When the aqueous oxidation of the In-As bond of In(OH)2(H2O)-AsH2 (a cluster model of InAs) by H2O2 (6 further explicit waters, etchant at 1 mol/L, multistep oxidation) is calculated with ωB97M-V/SMD//B3LYP-D4 (remark: this method missed its lab check; the change with temperature is unreliable; probably too high, as this functional overestimates saddles with a long O-O bond; the metal has fewer neighbors than in many solids, so may react far more easily than its film; the metal may hold too few waters; ωB97M-V's barriers on metals are below measured ones), the Gibbs energy of activation at 80 °C taken as the largest increase from the reactants or any preceding minimum is 122.7 kJ mol⁻¹ and the log10(k_Eyring/s⁻¹) per bond at 80 °C with 1 mol/L etchant is -5.3. When an O atom (neighbours Ga at 1.89 Å (which has 6 O), In at 2.23 Å (6 O), In at 2.26 Å (6 O), In at 2.28 Å (4 O); 3.51 Å from the defect) at an O vacancy (charge 0; the missing O was bonded to 2 In and 2 Ga; nearest metals In at 1.7 Å, Ga at 1.7 Å, In at 2.1 Å, Ga at 2.9 Å and Ga at 3.6 Å) in indium gallium oxide (amorphous, 2 In per 1 Ga) (convolved with a 1 eV broadening function, energies calibrated on the observed peak of ZnO) is calculated with r2SCAN with a full core hole (remark: such values missed their lab check; a learned potential made the glass; includes a lasting rearrangement of the glass), the O K-edge absorption onset at a cross section of 0.25 Mb is 531.77 eV, the centroid energy of the O K-edge absorption spectrum between 528 and 548 eV is 538.42 eV, the position of the 1st of 3 absorption peaks at the O K edge is 533.9 eV, the energy position of oxygen K-edge XANES peak 2 of 3 is 537.8 eV and the oxygen K-edge NEXAFS peak position (3rd peak out of 3) is 539.6 eV. When O interstitial near the amorphous HfO2/amorphous InGaZn4O7 interface (on the a-InGaZn4O7 side, 0.5 Å from interface 1, bonds: 2 O at charge +2, 2 Hf and 1 Zn at charge -2) is calculated with HSE06 (remark: one site in one model; its depth differs with its charge), the total spin magnetisation in charge state +2 is 0.00 μ_B, the O–O bond length, the shortest bond of the O atom, in charge state +2 is 1.397 Å and the IAO atomic charge of O for the defect in charge state +2 is -0.01 e. We ran r2SCAN+rVV10 on the band of the O-H stretch of OH bonded to Hf and Si (one mode per cell) at the reacting site before the step Hf-O-H* + InMe3 → Hf-O-InMe2* + CH4 (earlier: HfCl4 binds at O-H and loses Cl as HCl, then H2O replaces the grafted group's Cl with OH, releasing HCl (three times)) on α-cristobalite SiO2(101) with 4.9 single silanols per nm² (1.6 nm² cell) (remark: not checked against measurements) and found that its absolute IR intensity A per cell (E-field perpendicular to the surface) is 14 km/mol. When the aqueous cleavage of the Si-O bond of Si(OSiH3)(OH)2-OSiH3 (a cluster model of SiO2) by acid hydrolysis with H3O⁺ (4 further explicit waters, etchant at 1 mol/L, associative path) is calculated with ωB97M-V/C-PCM//B3LYP-D4 (remark: this method missed its lab check; the change with temperature is unreliable; probably too high, as the hydronium must stay beside the bond), the log10(k_Eyring/s⁻¹) per bond at 80 °C with 1 mol/L etchant is -0.9 and the log10(k_Eyring/s⁻¹) per bond at 160 °C with 1 mol/L etchant is -0.4. We ran optB86b-vdW on r2SCAN geometries on vacancy-mediated antimony diffusion in tantalum monocarbide (TaC) (space group Fm-3m) (substituting for C, as a complex with a vacant C site) (remark: not checked against measurements; activation energies built on it missed their lab check) and found that its barrier to long-range 3D migration is 3.88 eV and its energy of the highest solute–vacancy exchange transition state above the lowest-energy solute–vacancy pair is 3.74 eV. When an interstitial sulfur atom (S_i) in rhodium monosilicide (RhSi) (space group Pnma) (H2S/H2 atmosphere at 1 bar per gas, in the absence of compound formation) is calculated with r2SCAN (remark: not checked against measurements), the log₁₀ ceq (dissolved S atoms per host atom, T = 100 °C) is -54.9, the log₁₀ ceq (dissolved S atoms per host atom, T = 400 °C) is -31.9 and the log₁₀ ceq (dissolved S atoms per host atom, T = 800 °C) is -21.1. We ran r2SCAN+rVV10 on a dangling bond on an In atom bonded to two P and one O, close to the interface of In-terminated InP(001) with Al2O3 (0.5 Å into the InP from interface 1, the upper cation-terminated (001) face of InP against Al2O3, total charge 0, reaction: In• + HCl → In-Cl + H) (remark: one path at one site in one model; not checked against measurements) and found that its reaction energy for infinitely separated reactants and products is 0.31 eV. When the recoil ejection of Ru from the surface of bare Ru(10-10) (kick along the outward normal to the Ru atom, which has 10 Ru-Ru bonds to the surface and lies 0.68 Å below the highest atom, 0.92 nm² cell at 0 K, one trajectory after a recoil of 8.884 eV) is calculated with r2SCAN molecular dynamics, the upward displacement of the Ru atom at 14.19 fs is 0.57 Å, the upward displacement of the Ru atom at 26.07 fs is 1.02 Å, the upward displacement of the Ru atom at 40.78 fs is 1.56 Å, the upward displacement of the Ru atom at 53.41 fs is 2.01 Å, the upward displacement of the Ru atom at 69.92 fs is 2.54 Å and the upward displacement of the Ru atom at 89.43 fs is 3.07 Å. We ran rev-vdW-DF2 on solid In2(C4H7O3)2(Me)4 (C4H7O3 has SMILES COC(=O)C(C)[O-]) (molecular crystal, space group P21) and found that its dens. is 1.834 g/cm^3, its unique-axis length is 8.440 Å and its Γ-point frequency of the lowest optical branch is 27 1/cm. We ran LAK on r2SCAN geometries on an O atom (bonded to 2 Ga and 1 Zn; to 2 Ga and 2 Zn without the defect; 3.60 Å from the defect) at interstitial H (charge +1; as a hydroxyl; nearest metals Zn at 2.4 Å, Zn at 2.4 Å, Zn at 2.6 Å, Ga at 2.7 Å and Zn at 2.7 Å) in gallium zinc oxide (amorphous, 1 Ga per 1 Zn) (remark: such values missed their lab check; a learned potential made the glass; includes a lasting rearrangement of the glass) and found that its oxygen-17 quadrupolar coupling C_Q is 4.12 MHz. When an iron dopant on a hafnium site (Fe_Hf) in zircon-type hafnium orthosilicate (charge -1, spin 5/2, about D2d symmetry, nucleus: Fe with 8 O at 2.07 to 2.32 Å, part of the defect and with the most spin) is calculated with HSE06 (remark: transition-metal guests' couplings missed their lab check; the orbital term is left out, and may be large), the A_iso(⁵⁷Fe) is -22.2 MHz and the ⁵⁷Fe dipolar hyperfine parameter A_dip (A∥ = A_iso + 2A_dip) is -0.17 MHz. We ran r2SCAN on an O atom (bonded to 3 In and 1 Zn; 3.84 Å from the defect) at interstitial H (charge -1; as a hydroxyl; nearest metals Zn at 2.5 Å, Zn at 2.5 Å, In at 2.6 Å, In at 2.9 Å and In at 3.1 Å) in indium zinc oxide (amorphous, 1 In per 1 Zn) (remark: such values missed their lab check; a learned potential made the glass; it may ionize in a larger cell; metals trap two of the electrons, and in HSE06 such forms are almost never as stable as charge +1; includes a lasting rearrangement of the glass; the sign means little, as η is near 1) and found that its oxygen-17 quadrupolar coupling C_Q is 1.98 MHz and its η (EFG) is 0.94. When a defect pair of a lanthanum dopant on a zirconium site and a titanium dopant on a hafnium site (La_Zr–Ti_Hf) in ordered Hf0.5Zr0.5O2 (space group Pc) (ordered alloy, lowest-energy configuration for each charge state) is calculated with DD-r2SCAN (remark: the supercell may bias an open shell's anisotropy; not checked against measurements), the dE_f/dε_∥ ((001) biaxial strain, tension positive, charge state -2, EF = E_VBM) is -227 meV/% and the linear coefficient of E_f(ε) for uniaxial stress in the [100] direction, ε > 0 in tension, charge state -2, εF at the VBM is -27 meV/%. We ran r2SCAN+rVV10 on the reaction Si-O + NH3 → Si-NH2 + H-O of one molecule with one Si-O bond in ZrSiO4 (amorphous) (lowest value found among bonds of this type) (remark: barely checked against measurements; a learned potential made the glass; probably about 0.2 eV too low, to judge by coupled cluster on molecules; the search is unsure in glasses with a metal; a higher saddle may lie on the way) and found that its saddle-point energy (isolated molecule + pristine glass taken as zero) is 0.04 eV. When the aqueous cleavage of the Si-Si bond of Si(OH)3-SiH2PH2 (a cluster model of phosphorus-doped silicon) by F⁻ (3 additional explicit H₂O, etchant at 1 mol L⁻¹, associative reaction path) is calculated with DLPNO-CCSD(T)/CBS//B3LYP-D4 plus ωB97M-V/SMD solvation (remark: this method missed its lab check), the Gibbs energy of activation at 25 °C taken as the largest increase from the reactants or any preceding minimum is 43.1 kJ mol⁻¹ and the log10(k_Eyring/s⁻¹) per bond at 25 °C with 1 mol/L etchant is 5.2. We ran r2SCAN on an O atom (bonded to 3 In and 1 Ga; 3.15 Å from the defect) at an O vacancy with one H 3.4 Å away (charge -1; as H on metal; the missing O was bonded to 3 In and 1 Ga; the metals nearest to the vacant site are In at 1.5 Å, In at 2.0 Å, Ga at 2.2 Å, In at 3.3 Å and Ga at 3.6 Å) in indium gallium oxide (amorphous, 1 In per 1 Ga) (remark: not checked against measurements; a learned potential made the glass; metals trap two of the electrons, and in HSE06 such forms are almost never as stable as charge +1; without the cell's charged background, about 0.2 eV higher per unit of positive charge; with the core hole its sign may differ) and found that its O 1s binding energy shift without final-state effects, relative to the O average in the defect-free film is 0.29 eV and its O 1s binding energy shift in the initial-state approximation, relative to the same atom without the defect is -0.13 eV. When a Si vacancy defect near the (001) Si/Al2O3 interface (3.0 Å into the Si from interface 2, the lower (001) face of Si against Al2O3, at a site bonded to 4 Si) is calculated with HSE06 (remark: one site in one model; includes a wider rearrangement of the stack; a broken-symmetry spin state; this method missed its lab check), the effective electron correlation energy, U_eff, of the defect in charge state -1 is 0.12 eV. We ran harmonic transition-state theory on rev-vdW-DF2 on SiClF3* → SiClF2* + F* on Co/Si-terminated CoSi2(110) (remark: this method missed its lab check on barriers; DFT didn't follow the whole path) and found that its log10 kf(200 °C) in s⁻¹ is 2.8, its log10 kf(300 °C) in s⁻¹ is 4.4, its log10 kf(400 °C) in s⁻¹ is 5.5, its log10 of the reverse rate constant in s⁻¹ at 300 °C, per site at unit coverages is 0.5 and its log10 of the reactive uptake coefficient per gas-surface collision at T = 300 °C is -9.1. When the band of the O-H stretch of OH bonded to Mo and two Zr (one mode per cell) at the reacting site after the step O-H* + MoO2Cl2 → O-MoO2Cl* + HCl on hydroxyl-covered monoclinic ZrO2(001) with 7.5 bridged OH groups per nm² (supercell cross-section 1.1 nm²) is calculated with rev-vdW-DF2 (remark: such values missed their lab check in r2SCAN+rVV10; the product may have lower forms), the vibrational frequency in the harmonic approximation is 3627 1/cm. When a short-circuited W(110)/Hf0.5Zr0.5O2(001)/W(110) capacitor with a polar Pca2_1 film (8 cation planes thick, ordered alloy, bcc W strained to fit the film, abrupt single-domain model, polarization counted from cubic fluorite, with Zr in place of all the outermost cations at its top interface, at the bottom electrode) is calculated with PBEsol on r2SCAN+rVV10 geometries (remark: the same calculation in r2SCAN+rVV10 missed its lab check; includes any change in the interface's bonding), the switching-induced shift of the electron injection barrier (P away from minus toward the electrode) is -0.44 eV. We ran r2SCAN on an ordered alloy with Mn substituting for 1 of 16 Cu atoms in copper (Cu) (space group Fm-3m) (neutral Cu15Mn cell with Im-3m symmetry, [110] tension, lateral contraction and shears free to relax) and found that its ε_trans (⊥ load, ⊥ [001]) at ε_axial = +1% is 0.2 %, its ε_trans (⊥ load, ⊥ [001]) at ε_axial = +2.5% is 0.4 %, its ε_trans (⊥ load, ⊥ [001]) at ε_axial = +5% is 1.0 %, its ε_trans (⊥ load, ⊥ [001]) at ε_axial = +6.2% is 1.3 %, its ε_trans (⊥ load, ⊥ [001]) at ε_axial = +6.9% is 1.6 % and its ε_trans (⊥ load, ⊥ [001]) at ε_axial = +7.5% is 1.8 %. We ran DLPNO-CCSD(T)/CBS//B3LYP-D4 plus ωB97M-V/SMD solvation on Hf-N cleavage by aqueous OH⁻ etchant on surface-oxidized Hf nitride (surface cluster model HfF3-NH2) (microsolvated by 3 additional H2O, c(etchant) = 1 mol/L, bond hydrolysis) (remark: this method missed its lab check; includes the metal's uptake of water; the metal may hold too few waters) and found that its ΔG of the reactant complex vs. separated reactants (25 °C) is -205.8 kJ mol⁻¹, its relative Gibbs free energy of the Hf–N cleavage TS at 25 °C (separated reactants = 0) is -150.0 kJ mol⁻¹ and its Gibbs free energy of the product complex relative to the separated reactants at 25 °C is -192.5 kJ mol⁻¹. When the ligand transfer Cl* + Sn(acac)2 → acac* + SnCl(acac), which hands acac to a top Zn atom (originally bonded to 4 Cl) on δ-ZnCl2 cut to expose its (100) plane (1.82 nm^2 surface supercell) is calculated with RPBE//r2SCAN+rVV10 (remark: not checked against measurements; the product has a lower form), the ΔE (separated reactants → separated products) is 0.70 eV.